crystal; space group; case; method; largest phase-matched effective d at 1064 nm [pm/V]; phase-matched d²/n³ at 1064 nm [pm²/V²]; powder's d at 1064 nm [pm/V]; largest d for like polarisations at 1064 nm [pm/V]
BaKBAs₂O₈; Cc, #9; wavelength: 1064; at 1064 nm, r²SCAN carried to HSE06's gap by Miller's rule; 0.00; 0.00; 0.89; 1.475
gallium iodate; P6₃, #173; wavelength: 1064; at 1064 nm, r²SCAN carried to HSE06's gap by Miller's rule; 5.13; 3.71; 8.355; 10.01
CaGeN2; I-42d; wavelength: 1064; at 1064 nm, r²SCAN carried to HSE06's gap by Miller's rule; 6.26; 3.48; 5.75; 7.86